DFT results

Compound, Symmetry, Case, Functional, DOS near EF (about ±0.4 eV) [states/eV per atom]
Ti1 V4 W1, F4̄3m, "substitutional Cr impurity at the W site, on 1 of 4 sublattice sites", r2SCAN, 1.419
Sr2NiGe, R3m, "neutral Sr vacancy (site 1 of 2), 28-atom cell", r²SCAN+rVV10, 0.835
Al6 Sc1 Ti1, P4/mmm, "neutral Al antisite on the Ti site, supercell of 64 atoms", PBEsol, 0.418
Al3 As2 Ga1 N2, Pm, -, r²SCAN+SOC, 0.031